First-principles data

TiAg2In in P2/m, #10 was studied in DFT-HSE06, where its calculated energy gap equals 0.00 eV.

B3 AlAs was studied in DSH, where its calculated energy gap equals 2.32 eV. Experiment gives it a band gap of 2.16 eV (298 K).